Calculated properties

Formula & Symmetry & Case & experimental value & Theory & Result \\
\hline
Te$_3$Ti & #11 & (101) slab & - & r²SCAN+rVV10 & surface formation energy 0.26 J m-2 \\
CsCu$_3$O$_2$ & #164 & - & - & r²SCAN & computed lowest direct bandgap 1.81 eV \\
Dy2ZnTiO6 & Pm & (11-1) surface & - & r²SCAN & surface formation energy 0.97 J m-2 \\
Bi$_2$O$_9$Ti$_3$ & #15 & - & - & r²SCANh & computed lowest direct bandgap 3.41 eV; computed energy gap including spin-orbit interaction 3.22 eV; ρ 6.74 g/cm3 \\
β-BrNZr & - & - & - & r²SCAN & modulus of elasticity in shear 18 GPa; Young's modulus of elasticity 48 GPa \\
2H-Se$_2$W & #194 & - & formation enthalpy -190.2 kJ/mol (298.15 K, third-law evaluation of vapour pressures at 1173-1423 K, uncertainty 10 kJ/mol, Knudsen effusion) & r²SCAN+D4 & E$_{form}$ -0.62 eV atom⁻¹ \\
InS$_6$Sc$_3$ & #146 & - & - & phonons at Γ and the response to a field (r²SCAN) & DC dielectric constant specified in the AMSET settings 20.8; effective polar-mode energy E$_{po}$ 43 meV \\
Co$_7$GaNi$_8$ & #25 & - & - & r²SCAN & cell volume per atom 10.8 Å^3/atom \\